Computed values

According to PBEsol on r²SCAN geometries, substitutional Al on the Si site at the (4,2) single Shockley stacking fault on the (0001) plane in SiC (silicon carbide) [P6₃mc] (6H, Zhdanov sequence towards the Si face, q = -1) (remark: not checked against measurements) has a dopant segregation energy at the site closest to the fault plane, taken from the side of the polar fault with the lower dopant energy, negative values meaning segregation is favored of 0.006 eV and a minimum segregation energy over sites near the planar fault, for the side of the polar fault on which the defect has the lower energy, negative if bound to the fault of -0.042 eV.